DFT results

DFT-r2SCAN run on NaLaFe6Pd2Sb24 [R-3, no. 148], temperature: 300 finished: lattice contribution to the c-axis thermal conductivity at room temperature from Boltzmann transport theory at the r2SCAN level = 3.58 W/m·K
r2SCAN+rVV10 run on ordered Mg0.75Hg0.25Te [P-4m2, no. 115], temperature: 300 finished: lattice contribution to the c-axis thermal conductivity at room temperature from Boltzmann transport theory at the r2SCAN level = 0.91 W/m·K
DFT-r2SCAN run on Be5PdTe6 [P42/mmc, no. 131], temperature: 300 finished: lattice contribution to the c-axis thermal conductivity at room temperature from Boltzmann transport theory at the r2SCAN level = 9.03 W/m·K
DFT-r2SCAN run on KNa3Ca2Si2S8 [P2], temperature: 300 finished: lattice contribution to the c-axis thermal conductivity at room temperature from Boltzmann transport theory at the r2SCAN level = 0.84 W/m·K
DFT-r2SCAN run on ZnBeO2 [I-42d, no. 122], temperature: 300 finished: lattice contribution to the c-axis thermal conductivity at room temperature from Boltzmann transport theory at the r2SCAN level = 23.43 W/m·K
r2SCAN+rVV10 run on Sn3TeSe2 [Pnma, no. 62], temperature: 300 finished: lattice contribution to the c-axis thermal conductivity at room temperature from Boltzmann transport theory at the r2SCAN level = 0.93 W/m·K
DFT-r2SCAN run on RaLa2ZnTe5 [I4/mcm, no. 140], temperature: 300 finished: lattice contribution to the c-axis thermal conductivity at room temperature from Boltzmann transport theory at the r2SCAN level = 0.51 W/m·K
DFT-r2SCAN run on WO3 [C2, no. 5], temperature: 300 finished: lattice contribution to the c-axis thermal conductivity at room temperature from Boltzmann transport theory at the r2SCAN level = 1.48 W/m·K